Computed values

r2SCAN run on tetragonal Ta₂Pt₂GaAl in P-4m2 finished: ΔHf = -0.74 eV atom⁻¹
r2SCAN+rVV10 run on trigonal AgI in P3m1 finished: ΔHf = -0.23 eV atom⁻¹; vs experimental value: AgI (phase not stated): formation enthalpy = -62.2 kJ/mol (298 K)
r2SCAN run on LuGaF6 in P42/mcm finished: ΔHf = -3.59 eV atom⁻¹
r2SCAN+rVV10 run on ThCr2Si2-type SrPd₂Sb₂ finished: ΔHf = -0.81 eV atom⁻¹
r2SCAN run on BaMg2In2 in I4/mmm finished: ΔHf = -0.42 eV atom⁻¹
r2SCAN+U run on monoclinic Li₂MoF₆ in P2₁/c finished: ΔHf = -2.98 eV atom⁻¹
r2SCAN+rVV10 run on NaCaAg2Te4 in I4mm finished: ΔHf = -0.71 eV atom⁻¹
r2SCAN+rVV10 run on Cs2AgI5 in Pm finished: ΔHf = -0.96 eV atom⁻¹
r2SCAN+D4 run on hexagonal WO₃ in P6mm finished: ΔHf = -2.31 eV atom⁻¹; vs experimental value: WO3 (P21/c): formation enthalpy = -201.45 kcal/mol (298 K, yellow form)
r2SCAN run on Ca2GaGe3 in P63mc finished: ΔHf = -0.54 eV atom⁻¹
r2SCAN run on Rh7Bi4S4 in C2/m finished: ΔHf = -0.40 eV atom⁻¹
r2SCAN run on cubic Ba₂TlBi in Fm-3m finished: ΔHf = -0.74 eV atom⁻¹
r2SCAN run on tetragonal SrIn₆Bi in P4/mmm finished: ΔHf = -0.22 eV atom⁻¹
r2SCAN+rVV10 run on orthorhombic I in Cmcm finished: ΔHf = 0.10 eV atom⁻¹
PBE run on NaCl-type SnSb finished: ΔHf = 0.00 eV atom⁻¹
r2SCAN run on rhombohedral SrCa₂SnS₄ in R-3m finished: ΔHf = -1.91 eV atom⁻¹